Simulation summary

monoclinic C4H8K2N4NiO10 (space group P2_1/c) / r²SCAN+U+rVV10 / density-of-states mass of conduction electrons: 23 m_0 / effective density of states at the conduction band edge at 300 K: 2.8e+21 cm^-3 / energy offset of the second conduction band from the first: 0.00 eV / hole effective mass mh*: 8.8 m_0 / valence-band density-of-states effective mass: 6.5 m_0 / effective density of states for holes at T = 300 K: 4.2e+20 cm^-3
trigonal Tl2Cr2SnS6 (space group P-31m) / DFT-r2SCAN / density-of-states mass of conduction electrons: 0.78 m_0 / effective density of states at the conduction band edge at 300 K: 1.7e+19 cm^-3 / energy offset of the next same-spin conduction band: 0.35 eV / hole effective mass mh*: 0.53 m_0 / valence-band density-of-states effective mass: 1.1 m_0 / effective density of states for holes at T = 300 K: 3e+19 cm^-3